First-principles data

CaCm(PO₄)₂ (space group P1̄) / DFT (r2SCAN) / net magnetic moment: 6 μB per formula unit / magnetic polarization J: 0.49 T / degree of spin polarisation at the Fermi energy: 100 %
Cm₂SeCl₄ (space group C2/c) / r2SCAN+rVV10 / net magnetic moment: 0.00 μB per formula unit